Simulation summary

## NaAl4W3Re4O27 (P21), (10-1) surface
r2SCAN meta-GGA results
surface energy: 1.13 J/m2

## Zr₃N₂ (Immm)
r2SCAN meta-GGA results
mean ε2 of the transitions between bands from 800 to 2500 nm: 23.4
mean absorption of a small sphere in water from 700 to 1350 nm: 5.2 μm² per μm³
mean absorption of a small sphere in water from 400 to 700 nm: 17.3 μm² per μm³

## Al4Si (R-3m)
r2SCAN, from the Fermi surface results
mean plasma frequency: 11.11 eV

## Be2SeS (I-42d)
HSE06 hybrid DFT results
calculated band gap: 3.69 eV

## Fe₂CoRh (Fm3̄m)
r2SCAN meta-GGA results
bulk modulus: 201 GPa

## Hf₂TiO₆ (Pbcn)
r2SCAN meta-GGA results
static dielectric constant: 29.8

## Pt₃In₂Sb (Cmcm)
phonons alone in r2SCAN, at 300 K results
mean free path of electrons at 300 K in r2SCAN: 11.9 nm

## K₆NaGeVO₈ (P1̄)
HSE06 hybrid DFT results
calculated band gap: 4.68 eV

## Ru7IrO16 (Immm)
r2SCAN meta-GGA results
ratio of the second-greatest to the greatest of the three principal plasma energies: 1
share of sunlight that a flat surface absorbs: 57 %
transmittance of daylight through a film 10 nm thick: 59 %
plasmonic quality −ε1/ε2 at 633 nm: 0.18
reflectance at 633 nm: 45 %
contrast of the reflectance between polarisations at 633 nm: 10 points

## Pt₄AsTe₂ (R3m)
r2SCAN+D4 results
density: 12.57 g/cm³
energy above competing phases: 60 meV/atom
states at Fermi level: 0.41 per eV per atom

## BeAl₃As₃Te(120) surface (Pmn2₁)
r2SCAN meta-GGA results
surface energy: 0.54 J/m2

## K₇WMo₇O₂₄ (R3m)
r2SCAN meta-GGA results
bulk modulus: 209 GPa

## RbGaO₂ (Pbca), temperature: 300
Boltzmann equation in PET-MAD, on a structure that the potential relaxed and DFT didn't results
mean lattice thermal conductivity at 300 K by the Boltzmann equation in a learned potential: 1.23 W/(m K)
lattice thermal conductivity in its best direction at 300 K by the Boltzmann equation in a learned potential: 1.53 W/(m K)
lattice thermal conductivity in its worst direction at 300 K by the Boltzmann equation in a learned potential: 1.07 W/(m K)
ratio of the best direction's lattice thermal conductivity to the worst's at 300 K by the Boltzmann equation in a learned potential: 1.44
mean lattice thermal conductivity with one isotope of each element at 300 K by the Boltzmann equation in a learned potential: 1.23 W/(m K)
mean width of the phonons, as a share of their frequency, at 300 K by the Boltzmann equation in a learned potential: 5.36 %

## Ag2PdO3 (C2/m)
HSE06 hybrid DFT results
calculated band gap: 1.17 eV

## Cu₃Mn₃S₈ (R3̄m)
r2SCAN, with independent particles results
film's extinction coefficient k at 365 nm: 1.87
film's refractive index n at 365 nm: 1.97

## Os2TaAl (Fm-3m), temperature: 300
Boltzmann equation in r2SCAN results
mean width of the phonons, as a share of their frequency, at 300 K by the Boltzmann equation in r2SCAN: 0.27 %
share of the lattice thermal conductivity that is tunnelling between modes at 300 K by the Boltzmann equation in r2SCAN: 0.29 %